First-principles data

HSE06 hybrid DFT gives a complex of Sn incorporated on the Hf sublattice and C incorporated on the O sublattice in baddeleyite-type hafnium oxide (O site, CN = 3 (Hf), d_avg = 2.08 Å, M = 0 μB (q = +2), 1 μB (q = +1), metastable at q = +2) (remark: a lower electronic state was found; one charge is never the lowest (negative U); the host also self-traps holes; such values missed their lab check) an emission FWHM at 0 K for hole capture in charge state +1 of 0.52 eV.